We ran r²SCAN+U on tetragonal TaFeO4 (I4_1md) and found that its volume is 11.1 Å3/atom.